{"compound": "Pb4MnAs3O13", "space_group": "R3m", "method": "PBE+U", "formation energy [eV/atom]": -1.63}